When the (101̄0) surface of Al1 Pd1 Ti1 [P6₃/mmc, hexagonal] (7.7 Å film) is calculated with r2SCAN, the electronic density of states near the Fermi level (within about 0.2 eV) is 0.927 states/eV per atom. We ran PET-OMAD-S (machine-learned potential) on Ag1 Cu1 Sb1 [I4/mmm, tetragonal] and found that its volume per atom is 18.1 Å³ per atom. When Ge1 Sc2 Sn5 [Amm2, orthorhombic] is calculated with PET-MAD-S 1.6 (machine-learned potential), the Debye characteristic temperature from elastic data is 210.3 K. When Hf1 O8 Sr4 Ti1 [Cmmm, orthorhombic] is calculated with CAM-B3LYP (remark: doubtful: it includes the strain energy of another functional's geometry), the ΔE_mix vs. I4/mmm Sr₂TiO₄ and I4/mmm Sr₂HfO₄ is 3.392 meV atom⁻¹. We ran HISS+SOC on Cs3 Na1 Te4 [Immm, orthorhombic] and found that its calculated Eg is 1.11 eV. When the (101̄0) surface of Ni1 Pt5 [P6̄2m, hexagonal] (12.2 Å film) is calculated with HSE06 (remark: doubtful: it includes the strain energy of another functional's geometry), the specific surface energy is 1.73 J/m2. When a Lu(La) center in 3R-LaCuO₂ (1 in 8) is calculated with HSE06, the ΔE_sub is 0.12 eV. We ran r2SCAN on a neutral Te vacancy (site 1 of 7) in Mg2Hg5Te7 [Cm] (42-atom cell) and found that its mean outward relaxation of the nearest neighbours around the defect is -0.160 Å and its maximum change in position of a host atom is 1.743 Å. When the (0001) surface of Fe2 Mn1 Ni2 [R3̄m, rhombohedral] (8.0 Å film) is calculated with r2SCAN+rVV10, the work function is 4.58 eV. We ran PBEsol on a neutral Pt vacancy in Mo5Pt4 [I4/mmm] (27-atom cell, Mo-rich) and found that its formation enthalpy is 2.88 eV. We ran r2SCAN on a V(O)⁰ center in Ba2 O6 Ru1 Sc1 [Fm3̄m, cubic] (30-atom cell) (remark: not the ground state) and found that its total magnetization of the cell is 9 Bohr magnetons and its maximum spin magnetic moment on a single atom is 1.976 Bohr magnetons. When the (112̄0) surface of Lu2 O2 Se1 [P6₃/mmc, hexagonal] (7.4 Å film) is calculated with vdW-DF-cx, the E_vac − E_CBM is 2.74 eV. When Ni2AgSb4 [C2/m] is calculated with PBEsol+DMFT, the largest long-lived d-shell local moment in the paramagnetic state is 0.000 Bohr magnetons, the largest instantaneous d-shell magnetic moment is 0.954 Bohr magnetons and the quasi-particle mass in units of the bare band mass is 1.081. We ran PBEsol on Cd substituting for Ta in L12 TaRh3 [Pm-3m] (1 in 8) (remark: doubtful) and found that its ΔE_sub is 2.65 eV. We ran r2SCAN on a Gaᵢ⁰ center in Ga1 In6 Sb7 [P1, triclinic] (28-atom cell) and found that its maximum change in position of a host atom is 2.579 Å. We ran r2SCAN on Cd2 S1 Se3 Te2 Zn4 [Cm, monoclinic] and found that its mh* (harmonic average over directions) is 0.264 mₑ and its ΔE_mix vs. Cm Cd₂Zn₄STe₅ and Cm Cd₂Zn₄SSe₅ is 4.085 meV atom⁻¹. We ran SevenNet-0 (machine-learned potential) on Fe6 Pd1 [C2/m, monoclinic] and found that its volume per atom is 12.3 Å³ per atom. We ran PBEsol on Al4 Co1 Ni1 Pt4 [Amm2, orthorhombic] (remark: doubtful: the cell and its end members may not have kept one structure) and found that its ΔE_mix vs. Cmmm Pt₄NiAl₅ and Cmmm Pt₄NiCo₅ is -42.29 meV atom⁻¹. When Ag substituting for Pd (next to 8 Au and 4 Pd) in Pd3Au4Bi [I4/mmm] (1 in 15) is calculated with r2SCAN, the lattice parameter a is 4.104 Å, the lattice constant c is 16.89 Å, the mean dopant-site bond length (CN = 12) is 2.868 Å and the volumetric strain based on volume per atom is 0.393 %. We ran PBEsol on Cu2 Pt1 Ti1 [P2₁/m, monoclinic] and found that its volume per atom is 13.4 Å³ per atom. We ran r2SCAN on the (110) surface of C54 TiGe₂ (8.6 Å film) and found that its ⟨dNN⟩ is 2.554 Å, its slab thickness between the outermost nuclei is 7.729 Å and its shortest nearest-neighbor distance is 2.546 Å. When the (110) surface of Ge3 Si1 [I4̄2d, tetragonal] (15.9 Å film, hydrogen-capped) is calculated with r2SCAN, the ionization potential (IP) is 4.45 eV. We ran LDA on Cr1 S8 Sb3 [R3̄m, rhombohedral] and found that its magnetic moment is 0.13 μ_B/atom. When As2 S2 Ti7 [Imm2, orthorhombic] is calculated with LDA, the electronic density of states near the Fermi level (within about 0.4 eV) is 0.684 states/eV per atom.